Calculated properties

[BEEF-vdW on rev-vdW-DF2 geometries] clean Ta(110) single-crystal surface, ordered monolayer of the carboxylic acid C7H5F9O2 (R-COOH → RCOO* + ½ H2, R = 1H,1H,2H,2H-perfluorohexyl), grafting density 2.61 molecules/nm², 1 per simulation cell (remark: not checked against measurements): work function of the bare surface = 5.01 eV
[BEEF-vdW on rev-vdW-DF2 geometries] clean Al(111) single-crystal surface, ordered monolayer of the thiol C2H6S (R-SH → RS* + ½ H2, R = ethyl), grafting density 4.84 molecules/nm², 1 per simulation cell (remark: not checked against measurements): work function of the bare surface = 4.32 eV
[optB88-vdW on rev-vdW-DF2 geometries] clean Ir(111) single-crystal surface, ordered monolayer of the phosphonic acid C6H7O3P (R-PO(OH)2 → RPO3* + H2, R = phenyl), grafting density 3.93 molecules/nm², 2 per simulation cell (remark: not checked against measurements; noisy by about 0.05 eV): work function of the bare surface = 5.78 eV
[optB88-vdW on rev-vdW-DF2 geometries] bare Mo(110), ordered monolayer of the thiol C7H8S (R-SH → RS* + ½ H2, R = benzyl), 3.58 molecules per nm², 1 per cell (remark: not checked against measurements; noisy by about 0.05 eV): work function of the bare surface = 4.85 eV
[r²SCAN+rVV10 on rev-vdW-DF2 geometries] clean Cu(110) single-crystal surface, ordered monolayer of the thiol C18H38S (R-SH → RS* + ½ H2, R = octadecyl), grafting density 5.58 molecules/nm², 1 per simulation cell (remark: not checked against measurements): work function of the bare surface = 4.55 eV
[optB88-vdW on rev-vdW-DF2 geometries] bare WC(0001), ending in W, ordered monolayer of the carboxylic acid C19H38O2 (R-COOH → RCOO* + ½ H2, R = octadecyl), grafting density 5.47 molecules/nm², 2 per simulation cell (remark: not checked against measurements; noisy by about 0.05 eV): work function of the bare surface = 5.08 eV
[rev-vdW-DF2] clean Pt(111) single-crystal surface, ordered monolayer of the phosphonic acid C6H2F5O3P (R-PO(OH)2 → RPO3H* + ½ H2, R = pentafluorophenyl), grafting density 3.75 molecules/nm², 2 per simulation cell (remark: not checked against measurements): work function of the bare surface = 5.99 eV
[optB88-vdW on rev-vdW-DF2 geometries] bare (110) surface of RuAl, ordered monolayer of the carboxylic acid C12H22O2 (R-COOH → RCOO* + ½ H2, R = undec-10-enyl), grafting density 3.19 molecules/nm², 2 per simulation cell (remark: not checked against measurements; r2SCAN+rVV10's magnetism here may be an artefact; noisy by about 0.05 eV): work function of the bare surface = 4.92 eV
[r²SCAN+rVV10 on rev-vdW-DF2 geometries] bare (110) surface of RuO2, ordered monolayer of the thiol C12H26S (R-SH → RS* + H*, R = dodecyl, H* on a surface anion), grafting density 2.55 molecules/nm², 1 per simulation cell (remark: not checked against measurements; r2SCAN+rVV10's magnetism here may be an artefact): work function of the bare surface = 5.60 eV
[optB88-vdW on rev-vdW-DF2 geometries] clean W(110) single-crystal surface, ordered monolayer of the phosphonic acid C11H26NO3P (R-PO(OH)2 → RPO3H* + ½ H2, R = 11-aminoundecyl), grafting density 4.04 molecules/nm², 2 per simulation cell (remark: not checked against measurements; noisy by about 0.05 eV): work function of the bare surface = 5.07 eV
[rev-vdW-DF2] unpassivated θ-TaN(0001), Ta-terminated, ordered monolayer of the thiol C6H6S (R-SH → RS* + ½ H2, R = phenyl), grafting density 3.84 molecules/nm², 2 per simulation cell (remark: not checked against measurements): work function of the bare surface = 5.28 eV